Calculated properties

amorphous InGaZnO4 (cooled at 3 K/ps), Ga atom (neighbours O at 1.81, 1.83 and 1.89 Å; H at 1.67 Å; nearest metal Zn at 3.01 Å; 1.67 Å from the defect) at an O vacancy holding two H (charge +2; as one H on metal and a hydroxyl; the missing O was bonded to 2 In and 1 Ga; nearest metals Ga at 1.9 Å, In at 2.0 Å, In at 2.3 Å, Ga at 3.3 Å and Zn at 3.6 Å) by LAK ΔSCF on r²SCAN geometries (remark: not checked against measurements; a learned potential made the glass; without the cell's charged background, about 0.2 eV higher per unit of positive charge) => core-electron binding energy shift ΔCEBE of Ga 2p from the Ga mean in the defect-free film 0.19 eV